First-principles data

H-covered Ru(0001) (θ = 1 ML, fcc sites), surface Ru atom (bonded to 2 H and 9 Ru, and to F of the adsorbate; level with the adsorbate-free surface's top heavy atom) beside reacted ClF3 (split into ClF2 (on Ru) and F (on Ru)), 0.99 nm⁻² coverage; r2SCAN on r2SCAN+rVV10 geometries (remark: other products may be lower); Bader effective charge of ruthenium in the ground state 0.35 e; Bader charge on Ru in the core-hole state, including the charge of the hole 0.02 e